Computed values

compound  space group  case  functional  remark  substitution energy [eV]
Ge$_{3}$Si$_{3}$N$_{8}$  No. 44  Al substitutional on Ge (4-fold site), 1 in every 6 substituted  r2SCAN meta-GGA  -  -0.94
zinc-blende InSb  No. 216  Cd substitutional on In, 1 in every 16 substituted  MACE-MPA-0 (machine-learned potential)  -  0.09
Y$_{2}$Sc$_{3}$N$_{5}$  No. 71  C substitutional on N (next to 4 Sc and 2 Y), 1 in every 15 substituted  DFT (PBEsol)  -  4.20
GaAlAs$_{2}$  No. 1  Se substitutional on As (site 4 of 4), 1 in every 16 substituted  PET-MAD-S 1.6 (machine-learned potential)  -  -0.31
GeSiC$_{2}$  No. 187  Al substitutional on Ge, 1 in every 9 substituted  PBEsol+D3(BJ)  doubtful: it includes the strain energy of another functional's geometry  0.43
15R-SiC  R3m  N substituting for C (site 1 of 5), 1 in 20  PBE+D4  doubtful: it includes the strain energy of another functional's geometry  -0.39
Ti$_{2}$PdZn  No. 99  Cu substitutional on Zn, 1 in every 8 substituted  DFT (PBE)  -  0.17
Sn$_{2}$Ge$_{3}$Si$_{3}$  No. 156  In substitutional on Ge (site 3 of 3), 1 in every 12 substituted  PBE+rVV10L  doubtful: it includes the strain energy of another functional's geometry  0.64
TaMoN$_{2}$  No. 156  Nb substitutional on Mo (site 2 of 2), 1 in every 8 substituted  MACE-MPA-0 (machine-learned potential)  -  -1.15
RhCo  R-3m  Ni substituting for Co, 1 in 16  PET-OMat-S (machine-learned potential)  -  -0.08
Ti$_{2}$Cl$_{3}$Br$_{3}$  -  Pb substitutional on Ti in a sheet, 1 in every 8 substituted  r2SCAN+rVV10  doubtful: it includes the strain energy of another functional's geometry  2.39
LaGaO$_{3}$  No. 74  Ti substitutional on La, 1 in every 6 substituted  DFT (PBEsol)  -  3.56
HfTi$_{3}$O$_{8}$  No. 65  vanadium substitutional on Ti (site 1 of 2), 1 in every 6 substituted  DFT (PBE)  -  2.45
W2S3Se  P3m1  Cl substituting for Se, 1 in 4  DFT-LDA  doubtful: it includes the strain energy of another functional's geometry  0.66
HfTiO4  Pmma  Nb substituting for Ti, 1 in 4  MACE-MPA-0 (machine-learned potential)  -  1.47
ZrNbS$_{3}$Te  No. 156  Al substitutional on Zr, 1 in every 4 substituted  PBE+D3(BJ)  -  1.02